With r2SCAN meta-GGA, we obtain for a (10-10) slab of Yb₃Ge₅ (P-62m) (remark: perhaps lowered by a distortion) a surface formation energy of 0.91 J/m2. Calculations on In2AsP (P-4m2) with r2SCAN meta-GGA yield a density of 5.14 g/cm^3, an energy relative to competing phases of 6 meV/atom and a cohesive energy of 3.14 eV per atom. Calculations on BeGeP₂ (I-42d) with r2SCAN meta-GGA yield a B0 of 91 GPa. Calculations on HoMnAl (Imma) with r2SCAN meta-GGA yield a mean atomic volume of 19.6 Å³/atom. Calculations on the (100) surface of Ni4TiGeO8 (F-43m) with the study of adsorption in HSE06+D4 (starting from r2SCAN's structures) (remark: on one of two sides that nearly tie) yield a ΔE_ads(OH) at the HSE06-D4 level of 0.381 eV. With r2SCAN meta-GGA, we obtain for Ag₂CoO₅ (C2/c) a formation enthalpy of -0.26 eV per atom. With r2SCAN meta-GGA, we obtain for a (021) slab of LaPd₃Pt₂ (Cmmm) a surface formation energy of 1.58 J/m2. With r2SCAN meta-GGA, we obtain for the (100) surface of MgTi3N4 (Pm-3m) a surface formation energy of 1.37 J/m2. Calculations on Bi₃PtGe₆O₁₈ (P1) with r2SCAN meta-GGA yield a calculated band gap of 1.47 eV. Calculations on Heusler Pd₂HfAl (Fm-3m) with r2SCAN meta-GGA yield a magnetization M of 0.00 Bohr magnetons per atom. Calculations on a (310) slab of Fe₅Co₄ (I4/mmm) with r2SCAN meta-GGA yield a surface formation energy of 2.89 J/m2. With r2SCAN meta-GGA, we obtain for LaMn₂B₆ (Immm) a density of 5.99 g/cm^3, an energy relative to competing phases of 30 meV/atom, a cohesive energy of 5.81 eV per atom and a density of states at the Fermi energy of 0.25 per eV per atom. With r2SCAN meta-GGA, we obtain for a (100) slab of PrNi₂Ga₃ (Cmcm) (remark: on the PrGa side of (100), with the saddle 0.10 eV below the gas) a dissociative adsorption barrier of gas-phase NH₃ (r2SCAN) of 0.00 eV. Calculations on chalcopyrite LiGaTe₂ (I-42d) with the study of doping limits (r2SCAN+rVV10, against HSE06's band edges) yield an n-type Fermi-level limit below EC of 0.90 eV. With r2SCAN meta-GGA, we obtain for Y6TaO12 (R-3) a mean atomic volume of 13.5 Å³/atom. Calculations on a neutral S vacancy in MgHg₃S₄ (P-43m) with r2SCAN+rVV10 yield a change in total cell magnetization due to one vacancy of 0.00 μB. Calculations on PrCuGe (P-6m2) with r2SCAN meta-GGA yield a density of 7.18 g/cm^3, an energy relative to competing phases of 29 meV/atom and a density of states at the Fermi energy of 0.45 per eV per atom. Calculations on Na₂Ir₂O₇ (Imma) with r2SCAN meta-GGA yield a density of 6.76 g/cm^3, an energy relative to competing phases of 12 meV/atom, a cohesive energy of 4.37 eV per atom and a density of states at the Fermi energy of 0.28 per eV per atom. With RPBE, we obtain for a (10-12) slab of Th₅Pb₃ (P6₃/mcm) (remark: on (10−12), next to Th) an Ea(NH₃(g) dissociative adsorption, RPBE) of 0.08 eV, a RPBE activation energy for NH₃* dissociation of 0.77 eV, a DFT-RPBE transition state energy for dissociative chemisorption of NH₃ of 0.082 eV and a RPBE dissociative adsorption energy of NH₃ (adjacent fragments) of -2.15 eV. Calculations on Ti4Rh3 (I4/mmm) with r2SCAN meta-GGA yield a mean atomic volume of 15.0 Å³/atom. Calculations on the (011) surface of V6Si5 (Ibam) with DFT (PBEsol) yield a surface formation energy of 2.53 J/m2. Calculations on a (101) slab of L10 NiPt (P4/mmm) with r2SCAN meta-GGA (remark: on (101), S next to Ni, H to Pt) yield a H₂S dissociation barrier relative to the adsorbed molecule at the r2SCAN level of 0.09 eV and a r2SCAN transition-state energy for H₂S dissociation of -0.482 eV. With r2SCAN+D4, we obtain for ZrS3 (P21/m) a magnetization M of 0.00 Bohr magnetons per atom. Calculations on the (001) surface of V12Ga3Ge (Pmmm) with r2SCAN meta-GGA yield a surface formation energy of 2.22 J/m2. With r2SCAN meta-GGA, we obtain for WC-type RuB a magnetization M of 0.00 Bohr magnetons per atom. With r2SCAN meta-GGA, we obtain for ZnBeSi₂N₄ (I-4) an energy of the next band above the CBM at the same k-point, relative to the CBM of 0.84 eV, a minimum splitting between the top two valence bands near the VBM of 0.13 eV, a minimum eigenvalue of the hole effective-mass tensor of 1.54 m_e, a mh* along the heaviest direction of 22.12 m_e, an absolute VBM offset between spin channels of 0.00 eV and a splitting between the top two valence bands at the VBM of 0.20 eV. Calculations on Sr₂RhCu (R3m) with r2SCAN+rVV10 yield a formation enthalpy of -0.18 eV per atom. With r2SCAN meta-GGA, we obtain for the (11-23) surface of LaPt4B (P6/mmm) a surface formation energy of 1.59 J/m2. Calculations on chalcopyrite CdSiAs2 (I-42d) with DFT (PBEsol) yield a density of 5.10 g/cm^3 and an energy relative to competing phases of -34 meV/atom. When CdSiAs2 (I-42d) is measured, the density is 5.117 g/cm³ (chalcopyrite, X-ray). Calculations on FePt₃Be₂ (P4/mmm) with r2SCAN meta-GGA yield a mean atomic volume of 12.2 Å³/atom. With DFT (PBEsol), we obtain for Hf₄AlN₂ (Cmcm) a magnetization M of 0.00 Bohr magnetons per atom. With r2SCAN meta-GGA, we obtain for TiFe₁₅P₆₄ (C2) a mean atomic volume of 14.3 Å³/atom.